Task: estimate the PBEsol on HSE06 geometries result for Y on Al's site next to interstitial N in wurtzite AlN (P63mc) (charge 0, spin 1/2, about Cs symmetry, nucleus: Al with 4 N at 1.90 to 1.92 Å, 2.96 Å from the atom with the most spin).
Answer: ²⁷Al nuclear quadrupole coupling constant (NQCC) 2.08 MHz and Voronoi spin population of the atom -0.001 electrons